When H interstitial in amorphous InGaZnO4 (cooling rate 3 K/ps) (168-atom cell, configuration 4) is calculated with HISS (remark: a learned potential made the glass; not checked against measurements), the +1/-1 charge-state transition level measured downward from the CBM (each charge at its preferred site, non-hydride configurations excluded at -1) is -0.54 eV and the energy separation E_C − E_T for the +1/-1 transition between the lowest-energy sites of the two charge states is -0.44 eV.
We ran DFT-r2SCAN on oxygen replacing carbon adjacent to oxygen at an interstitial site in 4H-SiC in P6_3mc (4H, q = 0, C site (4 × Si at 1.89 Å)) and found that its ⟨q_Bader⟩ over 4 Si atoms at 2.1 Å from the defect centre is 2.86 e, its ⟨q_Bader⟩ over 4 C atoms at 3.0 Å from the defect centre is -2.70 e, its q_Bader(Si) for one atom 3.1 Å from the defect center is 2.72 e, its ⟨q_Bader⟩ over 8 C atoms at 3.2 Å from the defect centre is -2.74 e and its q_Bader(Si) for one atom 3.6 Å from the defect center is 2.73 e.
We ran DFT-PBEsol on a single adsorbed iridium atom on (110)-oriented molybdenum strained 1.5% in biaxial tension (remark: not checked against measurements) and found that its minimum activation energy for surface diffusion by hopping is 0.794 eV.
When an excess Ga atom in non-crystalline Si4O5N2 (energetically preferred site of each cell, arithmetic mean over cells) is calculated with DD-PBE0 on r2SCAN geometries (remark: not checked against measurements; a learned potential made the glass; charge or spin leaves the guest in some cells), the triple donor level (3+/2+) above E_v is 1.64 eV and the double donor level (2+/+) above E_v is 1.99 eV.
When interstitial O in a stack of amorphous HfO2 sandwiched between TaN(001) electrodes (d = 2.1 Å from the electrode's outermost plane, interface 1, 8.0×10¹³ cm^-2) is calculated with DFT-PBEsol (remark: one site in one model), the change in the electrode's Bader electron count caused by the defect is -0.56 and the Bader effective charge of the O atom (negative = electrons gained) is -1.29 e.
When an N atom (bonded to 2 C and Hf; one of 2 alike) of intact adsorbed Hf(NMe2)4 on bare, unpassivated (001) surface of the C54 polymorph of TiSi2 (at a coverage of 0.64/nm²) is calculated with PBEsol ΔSCF on r2SCAN+rVV10 geometries (remark: its lab check passed, but had no case like this; the thin slab distorts; the surface is metastable, as it has a lower form), the N 1s core-level binding energy (CLBE, Fermi-level reference, aligned to one measured peak) is 398.38 eV.
We ran scalar-relativistic MP2 on an isolated pair of neutral Mg and Al atoms (lowest electronic state found, classical scattering by the repulsive part of the potential, by centre-of-mass energy) (remark: not checked against measurements) and found that its σ_MT(E = 100 eV) is 2.45 Å², its σ_MT(E = 300 eV) is 1.36 Å², its σ_MT(E = 1000 eV) is 0.569 Å² and its σ_MT(E = 3000 eV) is 0.225 Å².
When the gas-phase reaction Al(CH2CHCH2)(CH3)2 → Al(CH2CHCH)(CH3) + CH4 is calculated with optB88-vdW//PBE0-D3(BJ) (remark: the same calculation in ωB97M-V missed its lab check on main-group barriers), the ΔH‡ at 298 K for one step is 191.4 kJ/mol.